DFT results

According to r²SCAN+rVV10, the reaction Zn-O + H2O → Zn-OH + H-O of one molecule with one Zn-O bond in a-InGaZnO4 (at one 2.06 Å bond picked as typical, with the attacked Zn bonded to 5 O, and the leaving O to 1 Ga, 1 Zn and 2 In at angles of 95°, 104° and 125° to the bond) (remark: this method missed its lab check on reaction energies; a learned potential made the glass; other bonds change too; the search is unsure in glasses with a metal; the molecule falls apart with no barrier; includes a lasting rearrangement of the glass) has a ΔrE relative to the infinitely separated molecule and glass, negative if exoergic of 0.92 eV.
According to a collision-limit estimate on ωB97M(2)//PBE0-D3(BJ) with Lindemann falloff, the gas-phase reaction cyclo[C(C(CH3)2)CHCHC(CH2)CHCH] → cyclo[C(C(CH2)(CH3))CHCHC(CH2)CHCH] + H (remark: not checked against measurements) has a log10 of the upper limit to the rate constant in s⁻¹ at 300 °C in 100 Pa of N2 of -8.9.
At the r2SCAN level, a free-standing 1.82 nm thick (110) film of nickel monoaluminide in Pm-3m, cubic (number of atomic layers N = 9) (remark: this method missed its lab check on elements' work functions) shows a work function Φ of 4.86 eV.
At the transition-state theory on ωB97M-V//r²SCAN+rVV10 level, the reaction N-H* + Ru(tmm)(CO)3 → N-Ru(CO)3(tmm·H)* (Ru(tmm)(CO)3 = tricarbonyl(trimethylenemethane)ruthenium) at a full inhibitor layer of dichlorodimethylsilane (bound by SiMe2Cl2 + H* → SiC2H6Cl* + HCl; 2.6 per nm²) on amorphous Si3N4 with 4.3 NH2 and 4.3 NH per nm² (1.16 nm² cell, gas at 10 Pa) (remark: not checked against measurements; from a constrained structure, not a true saddle; its edge-sharing tetrahedra may be unusually reactive; one patch of a glass that a learned potential made; the slab has a lower form; with estimated vibrations) shows an Arrhenius activation energy referenced to the adsorbed state at 250 °C of 2.52 eV, a lg(k/s⁻¹) for the reaction starting from the adsorbed state, 250 °C of -11.1, a log10(k_rev/s⁻¹) at 250 °C of 12.2 and a log10(forward TOF / s⁻¹) at 250 °C, without the back reaction of -19.7.
At the HSE06 on r²SCAN geometries level, the recoil ejection of SiF from the surface of Cl/Si(100)-(2×1) (1 Cl per dimer atom, then Cl → F at 6.8 nm⁻²) (COM kick to SiF along the outward normal, 3 Si-Si bonds to slab, group's Si at depth 1.51 Å from topmost atom, A_cell = 1.18 nm², T = 0 K) (remark: the same calculation in r2SCAN missed its lab check on differences between elements' cohesive energies) shows a neutral SiF removal energy at frozen geometry of 6.29 eV.
According to ωB97M-V//r²SCAN+rVV10, the reaction Al(CH3)3(g) + H* → Al(CH3)2* + CH4(g) (exchange with a surface group; the molecule's C atom bonds to the surface group's H atom, and the rest of the molecule stays on the surface) at a surface N adatom on H-covered AlN(0001)-2×2 with N adatoms (1.00 nm² cell) (remark: not checked against measurements) has an adsorption energy of the reactant before it reacts (negative values mean binding) of -1.89 eV, an overall reaction energy, from separated reactants to separated products of -1.37 eV, an E(adsorbed products) − E(separated reactants), before desorption of -1.60 eV and an energy of desorption of the gaseous product of 0.23 eV.
At the PBEsol on r²SCAN+rVV10 geometries level, B_Al at the 180° (10-10) domain wall in wurtzite AlN (IDB* in the zigzag orientation, +2% equibiaxial strain transverse to the polarization, 0 charge state, 93 Å² of boundary per defect, propagation restricted to a planar wall) (remark: not checked against measurements) shows a barrier to the wall stepping through the defect in the more favorable direction of 2.173 eV, a ΔE‡ of the domain-wall step through the defect, harder direction of 2.177 eV, a largest overall uphill energy for the domain wall to get past the defect, easier of the two directions of 2.364 eV, a highest overall energy barrier for domain-wall motion past the defect in the harder direction of 2.364 eV and a domain-wall motion barrier without the defect, for the same wall area of 2.288 eV.
At the LAK on r²SCAN geometries level, an O atom (bonded to 3 In; 3.21 Å from the defect) at an O vacancy (charge 0; the missing O was bonded to 3 In; nearest metals In at 1.9 Å, In at 2.5 Å, In at 2.5 Å, In at 3.1 Å and In at 3.3 Å) in non-crystalline In-Zn oxide of metal composition In:Zn = 5:1 (remark: such values missed their lab check; a learned potential made the glass; it may ionize in a larger cell) shows a C_Q(¹⁷O) of 2.97 MHz.
At the r²SCAN+rVV10 level, the reaction BH2* → BH* + H* (decomposition of an adsorbed fragment; the group's H moves to a surface Si atom that is three or more bonds from its site, and its B atom bonds to a surface Si atom that is two bonds from its site) at the two atoms of one dimer (Si-BH2 and Si-H) on otherwise clean Si(001)-2×1, with one C atom just under the site (2.36 nm² cell) (remark: this method missed its lab check on barriers; the surface rearranged as it relaxed) shows a ΔE‡ of 0.87 eV and a reverse activation barrier Ea(rev) of 1.11 eV.
At the rev-vdW-DF2 level, SiI2N(CH3)2* on Si-terminated NbSi2(10-12) (remark: some starts fell apart, so it may be short-lived) shows a smallest bond length between N of the adsorbate and Si of the surface of 2.01 angstrom, a smallest bond length between Si of the adsorbate and Nb of the surface of 2.54 angstrom, a shortest silicon-silicon bond from adsorbate to surface of 2.77 angstrom, a smallest bond length between I of the adsorbate and Nb of the surface of 3.15 angstrom, a longest C-N bond length in the adsorbate of 1.49 angstrom and a d_N–Si of the adsorbed species of 1.90 angstrom.
At the HSE06 level, the point defect Pd_Hf in monoclinic hafnia in P2_1/c, monoclinic (M_tot = 0 μ_B at q = -2, M_tot = 1 μ_B at q = -3) (remark: the host also self-traps holes; such energies were too low in their lab check) shows a vertical luminescence energy for valence-band hole capture, initial defect charge -3 of 3.07 eV and a vertical optical ionization energy, hole to the valence band, initial charge state -2 of 5.72 eV.
At the B3LYP-D4/C-PCM with no outer waters level, aqueous [BiF2(OH)(H2O)2] (distorted square pyramidal, singlet) shows a min. bond length (Bi-F) of 2.150 angstrom, a Bi–F bond length (max) of 2.160 angstrom, a bismuth–hydroxide bond length of 2.132 angstrom, a shortest Bi–OH2 bond length of 2.651 angstrom and a d_max(Bi–OH2) of 2.684 angstrom.